First-principles data

| Formula | Symmetry | System | Functional | Remark | Result |
|---|---|---|---|---|---|
| Ag3CuI4 | P-43m | - | DFT (r2SCAN) | - | calculated bandgap 1.5 eV |
| cubic V3MoCo4Si4 | P-43m | - | PET-OMat-S (machine-learned potential) | - | volume 14 Å3/atom |
| monoclinic Hf4TiCN4 | Cm | neutral vacancy on the Hf sublattice (site 4 of 4), 30 atoms per supercell | DFT (PBE) | - | average nearest-neighbor outward relaxation at the defect site 0.072 Å; maximum atomic displacement in the host lattice 0.082 Å |
| tetragonal YLuNi2Sb2 | P-4m2 | - | PET-OMat-S (machine-learned potential) | - | volume 21 Å3/atom |
| tetragonal AlB2N3 | I-4m2 | - | r²SCAN+rVV10 | doubtful | electron effective mass 0.42 m_e |
| trigonal ordered Al0.5Ga0.5N | P3m1 | (11-20)-oriented surface, 6.3 Å thick | DFT (PBEsol) | - | E_vac − E_VBM 5.9 eV |
| monoclinic Cd5HgS6 | Cm | (010)-oriented surface, 18.9 Å thick | PBE0@PBE | - | conduction band minimum below the vacuum level 4.2 eV |
| monoclinic TiSnSe4 | C2/m | two-dimensional structure, 2 monolayers | DFT (PBEsol) | - | average DOS within approximately ±0.2 eV of the Fermi level 0.232 states/eV per atom |
| Li4SO | P4/mmm | - | PBE+D3(BJ) | - | volume 11 Å3/atom |
| monoclinic In4AlP3Sb2 | Cm | (010)-oriented surface, 4.3 Å thick | SevenNet-0 (machine-learned potential) | - | specific surface energy 0.4 J m-2 |
| trigonal WMo3SSe7 | P3m1 | neutral antisite W on the Se sublattice (site 5 of 7), 36 atoms per supercell | rev-vdW-DF2 | - | average nearest-neighbor outward relaxation at the defect site -0.124 Å; maximum atomic displacement in the host lattice 0.132 Å |
| orthorhombic RuIrPtNiAl4 | Pmmm | - | DFT (PBEsol) | - | volume 13 Å3/atom |
| KYS2 | R-3m | (11-20) surface, 4.0 Å film | AM05 | - | E_vac − E_VBM 5.1 eV |
| orthorhombic TiMoN | Imma | - | DFT (LDA) | - | average DOS within approximately ±0.2 eV of the Fermi level 0.610 states/eV per atom |
| trigonal ordered Sn0.375Si0.125Ge0.5 | P3m1 | - | DFT (PBEsol) | - | lattice parameter a 4.219 Å; lattice parameter c 13.85 Å |
| monoclinic ordered Sn0.25Ge0.375Si0.375 | Cm | - | DFT (PBEsol) | - | lattice parameter a 15.22 Å; lattice parameter b 4.080 Å; lattice parameter c 7.089 Å; cell angle beta (conventional cell) 117.6 ° |